Calculated properties

Crystal; Symmetry; Case; Theory; Remark; Result
KCu4Sb2; R-3m; (0001) surface; DFT (PBEsol); -; work function φ 1.41 eV
tetragonal Al11 Ba1 (310) surface; I41/amd; -; DFT (r2SCAN); -; surface energy σ 0.84 J m-2
SrGa12O19; P63/mmc; (10-10) surface; the study of adsorption in HSE06 (starting from r2SCAN's structures); -; E_ads(F) from HSE06 0.41 eV
BaPdSi; P213; (201) surface; DFT (r2SCAN); -; surface energy σ 0.91 J m-2
orthorhombic K2 P2 Sn1; Ibam; Cd at an interstitial site (Cd_{i}); the study of a defect in DD-RSH-CAM (with r2SCAN+rVV10's lattice and size correction); -; "DD-RSH-CAM donor transition level below the conduction band minimum 0.81 eV; deepest defect level from the nearest band edge (DD-RSH-CAM) 1.23 eV"
rhombohedral CrF3 (chromium(III) fluoride); R-3c; start: r²SCAN; DFT (r2SCAN); -; energy gap Eg of the r²SCAN calculation used as input to G₀W₀ 3.07 eV
orthorhombic Cd1 Mg2 O3; Cmc21; -; HSE06 with spin-orbit coupling where it matters, at 300 K; -; m*_DOS,e (HSE06) 0.34 m_e
orthorhombic Mn11 Sb8; Pnma; -; DFT (r2SCAN); -; "density ρ 6.93 g/cm³; E_hull (compound itself excluded from the hull) 178 meV per atom; energy of cohesion 2.97 eV per atom; N(EF) 0.47 per eV per atom"
monoclinic Bi5 Pt3 Sn1 (013) surface; P2/m; -; DFT (r2SCAN); on (013), C next to Pt, O to Bi and Sn; "r2SCAN E_act for CO2_ads dissociation 1.01 eV; r2SCAN E_act for surface dissociation of CO2 (gas-phase initial state) 0.92 eV; r2SCAN energy of CO2 fragments coadsorbed on neighboring sites 0.59 eV; r2SCAN transition-state energy for CO2 dissociation 0.91 eV"
AgBiS; Pnma; (101) surface; DFT (r2SCAN); -; surface energy σ 0.29 J m-2
hexagonal Gd1 Hg3; P63/mmc; -; DFT (r2SCAN); -; "modulus of rigidity 18 GPa; Young modulus 50 GPa"
tetragonal Cd2 Hg2 Te5 Zn1; I-4m2; -; DFT (r2SCAN); -; bulk modulus B 42 GPa